Simulation summary

| formula | system | theory | E_vac − EF [eV] |
|---|---|---|---|
| eta-Ta2N3 | (001) slab, thickness t = 8.1 Å | GGA-PBE | 4.50 |